Computed values

Compound; Space group; Method; Result
PdCoZr4; P4/mcc, #124; r2SCAN; "bare plasma frequency ωpl 2.43 eV; RMS Fermi velocity 1.93 ×10⁵ m/s; figure of merit ρ0λ 18.9 ×10⁻¹⁶ Ω m²; lowest free-carrier plasma energy 2.42 eV; largest principal plasma frequency 2.44 eV; electrical resistivity times electron mean free path (ρ·λ) for transport along the best axis 18.5 ×10⁻¹⁶ Ω m²"
SnIn4Mg3; C2/m, #12; r2SCAN; "imaginary part of the dielectric constant due to interband transitions at 0.5 eV 154; imaginary part of the dielectric constant due to interband transitions at 0.75 eV 86; imaginary part of the dielectric constant due to interband transitions at 1 eV 51; imaginary part of the dielectric constant due to interband transitions at 1.25 eV 46; imaginary part of the dielectric constant due to interband transitions at 1.5 eV 40; imaginary part of the dielectric constant due to interband transitions at 2 eV 20"
ZnMoTa2; P4/mmm, #123; r2SCAN; "magnitude of the Mo quadrupole coupling constant 2.09 MHz; frequency of the uppermost Mo NQR line 0.628 MHz; zz component of the Zn electric-field-gradient tensor in its principal axis system -1.40 ×10²¹ V/m²; asymmetry parameter of the electric field gradient at Zn 0.00; magnitude of the Zn quadrupole coupling constant 4.13 MHz; frequency of the uppermost Zn NQR line 1.24 MHz"
Co3NiO8; C2/m, #12; r2SCAN+U; "hole effective mass at 6° from the normal to the bc plane 3.9 m0; hole effective mass along b 8.5 m0; effective hole mass along a direction tilted 6° from the c axis 10 m0"
CaFrBr3; Pm-3m, #221; r2SCAN+rVV10; electron effective mass 0.32 m0
C6H20Cl2N4O4S; C2/c, #15; r2SCAN+rVV10 shifted to the HSE06 gap; "index of refraction at 589 nm for light polarized 31° from the c-axis 1.57; index of refraction along b at a wavelength of 589 nm 1.61; index of refraction at 589 nm along a principal axis tilted 31° from a 1.62"
K3CmF8; I4/mmm, #139; r2SCAN; "hole eff. mass (ab plane) 9.0 m0; mh* along c 16 m0"
La4Cu5Sb8; P4mm; r2SCAN; "Sb 5s PDOS per atom integrated over occupied states 1.6; antimony 5s band centre (filled states only, Fermi level at zero) -9.58 eV; Sb 5p PDOS per atom integrated over occupied states 3.6; antimony 5p band centre (filled states only, Fermi level at zero) -3.05 eV"
NiRh2F11; Iba2; r2SCAN+U+rVV10; "minimum rhodium–fluorine bond distance d_min 1.83 Å; minimum nickel–fluorine bond distance d_min 1.96 Å"
Hg3GeS2F6; P-3m1; HSE06; calculated bandgap 4.21 eV
Ag4S2F; Cmcm, #63; r2SCAN; "real part of the dielectric function at 633 nm 2.8; imaginary dielectric function ε2(633 nm) 1.7"
Pb3GeBr8; R-3m; r2SCAN+rVV10; calculated minimum vertical band gap in the presence of SOC 2.24 eV
C18H22CuN4O8S2; P-1; r2SCAN+rVV10; magnetic moment at the Cu site 0.61 Bohr magnetons
C16H10; P21/c, #14; r2SCAN+rVV10 shifted to the HSE06 gap; "RI (long-wavelength limit) 2.07; electronic dielectric constant 4.27; refractive index n (λ = 589 nm) 2.29; birefringence in the long-wavelength limit 0.787; Δn at 589 nm 1.078; Abbe number Vd 4.7"
Pd3YSb2; C2/m, #12; r2SCAN; "mean Y Bader volume 16.8 Å3; mean Pd Bader volume 19.6 Å3; mean Sb Bader volume 23.1 Å3"
BaLa2In2O7; P42/mnm; r2SCAN; "mean Ba Bader volume 23.6 Å3; mean La Bader volume 18.9 Å3; mean In Bader volume 11.2 Å3; mean O Bader volume 14.3 Å3"